{"formula": "HfV2O4", "sg": "I4_1/amd, tetragonal", "xc": "LDA", "remark": "doubtful: it includes the strain energy of another functional's geometry", "enthalpy of formation [eV atom⁻¹]": -2.9}
{"formula": "Ba2Cu3", "sg": "R-3m, rhombohedral", "xc": "HSE06", "lowest optical-branch frequency at the BZ center (negative for an imaginary mode) [cm⁻¹]": 57.86}
{"formula": "Mg2La2Pd", "sg": "I4/mmm", "case": "+1.5% biaxial strain in the (001) plane", "xc": "HSE06", "mean atomic volume [Å³/atom]": 28}
{"formula": "rubidium hydrogen sulfide", "sg": "Cmc2_1, orthorhombic", "case": "3 GPa", "xc": "DD-r²SCANH", "computed direct band gap [eV]": 6.494}
{"formula": "In4Al2NSb5", "sg": "Pm, monoclinic", "xc": "rev-vdW-DF2", "density of states N(E) averaged over approximately EF ± 0.4 eV [states/eV per atom]": 0.196}
{"formula": "L12 CrPd3", "sg": "Pm-3m", "xc": "r²SCAN", "remark": "not the ground state", "unit cell dimension a [Å]": 3.891, "ρ [g/cm^3]": 10.46, "average nearest-neighbor distance [Å]": 2.752, "shortest center-to-vertex distance in the Cr coordination polyhedron [Å]": 2.752, "longest Cr–neighbour distance in the first coordination sphere [Å]": 2.752}
{"formula": "MgAg2Zn3", "sg": "P6/mmm, hexagonal", "xc": "HISS", "compression modulus [GPa]": 76}
{"formula": "Ta2VFe3", "sg": "R-3m, rhombohedral", "xc": "PET-OMat-S (machine-learned potential)", "compression modulus [GPa]": 183}
{"formula": "Y2GaP", "sg": "C2/m, monoclinic", "xc": "N12", "density of states N(E) averaged over approximately EF ± 0.4 eV [states/eV per atom]": 0.470}
{"formula": "Cd2Mg3SSe4", "sg": "R3m, rhombohedral", "xc": "MACE-MPA-0 (machine-learned potential)", "G_VRH [GPa]": 16.31, "Young's modulus (Voigt–Reuss–Hill average) [GPa]": 43.73, "elastic stiffness constant C11 [GPa]": 73.61, "elastic stiffness constant C12 [GPa]": 35.50, "elastic stiffness constant C13 [GPa]": 29.25, "elastic stiffness constant C33 [GPa]": 75.73}
{"formula": "Zr3AlC2N2", "sg": "P3m1, trigonal", "case": "with the lattice vectors of Nb3AlC2N2", "xc": "PBEsol", "computed band gap [eV]": 0.0}
{"formula": "Al5PSb4", "sg": "I-4", "case": "-2.4% biaxial strain in the (001) plane", "xc": "LAK", "strain energy [meV per atom]": 10.63, "⟨σ∥⟩ (tension positive) [GPa]": -2.570}
{"formula": "Na2RhO2F", "sg": "P-3m1", "xc": "B3LYP", "computed band gap [eV]": 3.7}
{"formula": "NbTa3Ru2", "sg": "Amm2, orthorhombic", "xc": "SevenNet-l3i5 (machine-learned potential)", "elastic Debye temperature θD [K]": 198.3}
{"formula": "Mg2HgZn5S8", "sg": "P3m1, trigonal", "xc": "r²SCAN", "mean atomic volume [Å³/atom]": 21}
{"formula": "Au2CdSiTe4", "sg": "I-4", "case": "on the lattice of Au2ZnSiTe4", "xc": "PBEsol", "remark": "without LO-TO splitting", "top zone-centre optical mode [cm⁻¹]": 338}